- ordered Sc0.125Al0.875N (space group Cm), Co-for-Al substitution (Co_Al), ordered compound, not a random alloy, Wyckoff site 2a, 4 × N at d_avg = 1.91 Å: DD-RSH-CAM d_min(Co–N), q = -1 2.03 Å, off-center displacement of Co (charge state -1) 0.04 Å
- α-cristobalite SiO2(101) with 4.9 single silanols per nm², C atom (in a molecule with no bond to the surface; bonded to H, 2 C and Ru; C-C 1.44 to 1.52 Å, C-Ru 2.16 Å; one of 4 alike) of intact adsorbed (benzene)(1,3-cyclohexadiene)ruthenium, coverage 0.61 per nm²: r2SCAN ΔSCF on r2SCAN+rVV10 geometries (remark: not checked against measurements) core-level C 1s binding-energy shift (relative to C bonded to H, 2 C and Ru in gaseous Ru(C6H6)(chd), 1.43, 1.52 and 2.16 Å from its heavy neighbours) 0.24 eV, initial-state part of the C 1s shift (relative to C bonded to H, 2 C and Ru in gaseous Ru(C6H6)(chd), 1.43, 1.52 and 2.16 Å from its heavy neighbours) 0.85 eV, final-state (screening) part of the C 1s shift (relative to C bonded to H, 2 C and Ru in gaseous Ru(C6H6)(chd), 1.43, 1.52 and 2.16 Å from its heavy neighbours) -0.61 eV
- bare Ru(0001), reaction HfI4 → HfI3* + I* at a full inhibitor layer of trimethoxy(propyl)silane (bound by Si(nPr)(OMe)3 → SiC6H15O3* + ½ H2; 1.9 per nm²), less one molecule per cell,, 1.57 nm² cell: optB88-vdW//r2SCAN+rVV10 (remark: not checked against measurements; an unconfirmed saddle) energy of the transition state with respect to the separated reactants -4.24 eV, E_a from the adsorbed state 0.21 eV, TS energy on the inhibited surface relative to that on the uninhibited surface, each at its best site 0.40 eV
- gaseous PH2(NHtBu), name: (tert-butylamino)phosphine: B2GP-PLYP-D3(BJ)//ωB97X-D3(BJ) (remark: not checked against measurements) vertical ionization potential 8.95 eV, adiabatic IP 7.80 eV
- LiSn intermetallic (space group P2/m), crystal structure from r2SCAN, cell edges b, a, c in order of increasing length: HSE06 + Boltzmann transport with a constant mean free path (remark: the same calculation in r2SCAN missed its lab check; so anisotropic that a polycrystal's value can lie far from the mean) effective carrier density derived from the magnitude of the averaged Hall coefficient at 295 K 5.76 ×10²² cm⁻³, 295 K Hall mobility per nm of MFP 0.804 cm²/Vs
- InGaZnO4 (space group P2/m), Tc on Ga's site, Ga and Zn ordered in rows, charge +2, spin 1, about Cs symmetry, nucleus: O with 1 Tc at 1.78 Å and 2 Zn at 2.09 Å, 1.78 Å from the atom with the most spin: DD-PBE0 on HSE06 geometries ¹⁷O isotropic hyperfine coupling constant -4.13 MHz, anisotropic part b of the ¹⁷O hyperfine interaction (A∥ = a_iso + 2b) -11.8 MHz, ¹⁷O quadrupolar coupling constant C_Q 5.76 MHz, N↑ − N↓ in the atom's Voronoi cell 0.109 electrons
- the gas-phase dissociative electron attachment e⁻ + AlMe2(OH) → AlMe(OH)⁻ + CH3: B2GP-PLYP-D3(BJ)//ωB97X-D3(BJ) (remark: not checked against measurements) thermochemical threshold E_th(0 K) 2.48 eV
- TiO2 in the rutile structure with Ti partially replaced by In and Ta (2 and 2, respectively, in 8 formula units), lowest arrangement found, stress-free, space group Ima2: HSE06 on r2SCAN+rVV10 geometries (remark: not checked against measurements) calculated band-gap energy 3.86 eV
- β-Si3N4(0001) covered with Cl (6.0 nm⁻²) and NH (6.0 nm⁻²), aniline adsorbed, cell footprint 1.50 nm², gas pressure set to 10 Pa: transition-state theory on optB88-vdW//r2SCAN+rVV10 (remark: not checked against measurements) common logarithm of the fraction of sites occupied by the intact molecule at equilibrium at 250 °C, disregarding reactions -8.2
- amorphous HfO2 with 6.7 OH per nm², iodoethane adsorbed, 1.19 nm² cell: r2SCAN+rVV10 (remark: one patch of a glass that a learned potential made) Δμ per cell on adsorption (positive for positive end outward) 0.09 e Å, ΔZPE for adsorption 0.02 eV, adsorption entropy ΔS_ads at 250 °C and 1 bar, harmonic approximation -157 J/(mol K)
- zinc-blende InAs (space group F-43m), Hf-for-In substitution (Hf_In), each chemical potential set to the energy per atom of the pure element: HSE06 hybrid DFT (remark: a hybrid suits this metal reservoir poorly; not checked against measurements) defect formation energy E^f for a mid-gap Fermi level -0.47 eV, stable charge state q at midgap E_F 1 e, defect formation energy ΔH_D,q (q = +1, E_F = E_V) -0.69 eV
- Gd-doped layered hexagonal AlN (16.7% of cation sites, layers held flat), in-plane lattice fixed to that of wurtzite (0001) at +3% biaxial strain, one Al40Gd8N48 special quasirandom structure: HSE06 on r2SCAN+rVV10 geometries (remark: not checked against measurements) ΔE relative to the wurtzite film 255.8 meV per formula unit
- reaction of [TiO(OH)4]²⁻ with C2H2O4 in water to give [TiO(C2O4)(OH)2]²⁻ plus 2 H2O, ligand, in any protonation state: oxalate: r2SCAN-D4/SMD//B3LYP-D4 with 12 explicit outer waters (remark: not checked against measurements, and ωB97M-V/SMD's mean absolute error on binding constants is 1.8 log units) log10 equilibrium constant (25 °C) 16.3
- gas-phase reaction Zr(NMe2)3(NiPr2) → Zr(NHiPr)(NMe2)3 + propene: transition-state theory on ωB97M-V//PBE0-D3(BJ) (remark: not checked against measurements) log10(k∞/s⁻¹) at 200 °C -18.0, log10(k∞/s⁻¹) at 300 °C -12.5, log10(k∞/s⁻¹) at 400 °C -8.7
- aqueous SiH2F-GeH3 + HF2⁻ reaction (Si–Ge cleavage, SiGe cluster model), 3 additional explicit water molecules, 1 M etchant, associative mechanism: ωB97M-V/SMD//B3LYP-D4 (remark: this method missed its lab check) relative Gibbs energy of the post-reaction complex (25 °C, separated reactants as zero) -109.4 kJ mol⁻¹
- SrAu5 (space group P6/mmm): r2SCAN + Boltzmann transport (remark: this method missed its lab check) phonon-limited electrical resistivity along a at 673 K 52.0 uOhm cm, ρ_c(673 K), phonon-limited 18.9 uOhm cm, orientationally averaged phonon-limited resistivity at 673 K 32.8 uOhm cm
- second transition state in the aqueous oxidation of the Si-Si bond of Si(OH)3-SiH3 (a cluster model of silicon) by HO2⁻, 3 further explicit waters, etchant at 1 mol/L, multistep oxidation; at this point: Si-O forms, Si-Si breaks, O-O breaks and H transfer: B3LYP-D4/C-PCM d(Si–Si) for the bond to the leaving group 2.498 Å, imaginary frequency (absolute value) 400 1/cm
- D022 Ni3V: RPBE cell length a 3.560 Å, c lattice constant 7.274 Å; vs experimental value: a = 3.542, c = 7.173 Å (D022)
- abstraction SiH2I2(g) + SiH3(g) → SiH2I(g) + SiH3I(g): ωB97X-D3(BJ) Δ‡S at 298 K and 1 bar (doublet PES, referenced to separated reactants) -149.5 J/(mol K), ΔZPE‡ (doublet, relative to separated reactants) 8.3 kJ mol⁻¹
- cubic diamond (C), Fe at an interstitial site (Fe_i), 1 × 10²⁰ cm⁻³ defects in the -1 charge state, 1 unpaired electron each, at 300 K in the relaxation time approximation, excluding scattering by free carriers: PBEsol (partly with r2SCAN force constants) + T-matrix and Boltzmann transport (remark: the same calculation in r2SCAN missed its lab check on dopants that give free carriers; leaves out scattering by the defect's spin or reorientation; rough, as its spin state depends on the k-points; sensitive to a small gap between the defect's levels) frequency below which phonons contribute 50% of κ_L 6.0 THz, MFP below which phonons contribute 50% of the lattice thermal conductivity 150 nm
- Cu2O(100) with 5.6 bridging OH per nm² (a model of copper's native oxide), reaction Hf(NMe2)4 → Hf(NMe2)3* + NMe2* (Hf(NMe2)4 = tetrakis(dimethylamido)hafnium) at a full inhibitor layer of aniline (bound by aniline + OH* → C6H6N* + H2O; 4.2 per nm²), 1.43 nm² cell: r2SCAN+rVV10 (remark: not checked against measurements; from a constrained structure, not a true saddle) energy of the transition state with respect to the separated reactants 4.22 eV, E_a from the adsorbed state 4.97 eV
- β-Ga2O3 (space group C2/m), Li at an interstitial site (Li_i): HSE06 + a hydrogenic model with r2SCAN's band mass (remark: a lower state may be missing; the host's gap may be too narrow; this method missed its lab check) (+/0) CTL above the VBM 4.19 eV, (+/0) CTL below the CBM 0.03 eV
- aqueous Sn(OH)3-OSn(OH)3 + OH⁻ reaction (Sn–O cleavage, SnO2 cluster model), hydrolytic pathway, 1 M etchant, 6 added explicit waters: PBE0-D3(BJ)/SMD//B3LYP-D4 (remark: this method missed its lab check; in ωB97M-V/SMD it lies below a neighboring minimum, so is no barrier from that side; includes the metal's uptake of water; the metal may hold too few waters; forms with a further bridge, which can be much lower, were left out) ΔG_TS relative to the free reactants for Sn–O bond scission at 25 °C -109.2 kJ mol⁻¹
- the gas-phase dissociative electron attachment e⁻ + NHEt → C2H5⁻ + NH, parent molecule: ethylaminyl radical: ωB97M-V//ωB97X-D3(BJ) (remark: not checked against measurements) thermochemical threshold E_th(0 K) 3.61 eV
- gas-phase reaction SiCl(CH3)3 + SiF(OH)(OSiH3)2 → Si(CH3)3(OSiF(OSiH3)2) + HCl, second reactant: a molecular model of a silanol beside a fluoride; surface modeled: silica: ωB97M-V//ωB97X-D3(BJ) (remark: not checked against measurements) 298 K reaction enthalpy -19.7 kJ mol⁻¹, ΔG of reaction at 100 °C and 1 bar -2.9 kJ mol⁻¹, ΔG of reaction at 200 °C and 1 bar 2.3 kJ mol⁻¹, ΔG of reaction at 300 °C and 1 bar 7.6 kJ mol⁻¹, ΔG of reaction at 400 °C and 1 bar 12.9 kJ mol⁻¹
- Lu-doped wurtzite AlN with Lu on 33.3% of cation sites, zero external stress, random alloy modelled by one Al32Lu16N48 SQS, no domain walls: r2SCAN+rVV10 (remark: not checked against measurements) e33 piezoelectric coefficient 2.16 C/m2, e31 piezoelectric coefficient -0.74 C/m2, e15 piezoelectric coefficient -0.31 C/m2, e31,f piezoelectric coefficient of a substrate-clamped film -1.95 C/m2
- V_O near the a-HfO2/a-InGaZnO4 interface, 0.8 Å deep in the a-HfO2 layer measured from interface 1, bonded to 1 Ga, 2 Hf and 1 Zn: HSE06 hybrid DFT (remark: one site in one model; this method missed its lab check) isotropic Ga-69 hyperfine coupling constant of the atom with the largest spin density, charge state +1 3604.2 MHz
- AlHI/RhAl(110) with mixed Al/Rh termination: r2SCAN+rVV10//rev-vdW-DF2 (remark: the same calculation in rev-vdW-DF2 missed its lab check; a bond is so stretched that an adsorbate may be little more than its pieces) formation energy from bulk Al and gaseous HI -3.24 eV
- Ni(CO)4/NiAl(110) with mixed Al/Ni termination: r2SCAN+rVV10//rev-vdW-DF2 (remark: the same calculation in rev-vdW-DF2 missed its lab check on binding energies) ΔG of adsorption at 200 °C and a pressure of 10 Pa, harmonic adsorbate model 0.50 eV, ΔG of adsorption at 300 °C and a pressure of 10 Pa, harmonic adsorbate model 0.76 eV, ΔG of adsorption at 400 °C and a pressure of 10 Pa, harmonic adsorbate model 1.02 eV
- clean (110) facet of W, reaction MoOCl4 → MoOCl3* + Cl* at a full inhibitor layer of butanal (bound by butanal → C4H7O* + ½ H2; 4.0 per nm²), less one molecule per cell,, simulation cell cross-section 1.48 nm²: optB88-vdW//r2SCAN+rVV10 (remark: not checked against measurements; the inhibitors move aside, over an unknown barrier) reaction energy with the products still adsorbed, referenced to the separated reactants -3.55 eV
- polar orthorhombic (space group No. 29) HfO2 co-substituted with Gd (6.25% of cation sites) and Ti (3.12% of cation sites) plus compensating O-site vacancies (1.56% of O sites), fully relaxed (zero stress), one Hf29Gd2TiO63 SQS realization, single ferroelectric domain, Voigt axes 1 ∥ long lattice vector and 3 ∥ P counted from fluorite: DFT-LDA (remark: not checked against measurements) stiffness matrix element C11 401 GPa, stiffness matrix element C22 399 GPa, stiffness matrix element C33 397 GPa, stiffness matrix element C23 140 GPa, stiffness matrix element C13 136 GPa, stiffness matrix element C12 166 GPa
- CoCp2 adsorbed on TiN(111), with a full layer of O in the places of the next N, coverage 1.08 per nm², intact: r2SCAN+rVV10 (remark: an idealized termination) adsorption-induced deformation energy of the surface 0.13 eV, E(adsorbate in adsorbed geometry) − E(relaxed free adsorbate) 0.19 eV, adsorbate-surface interaction energy relative to the deformed fragments -1.87 eV, E_c^nl contribution to E_ads -0.52 eV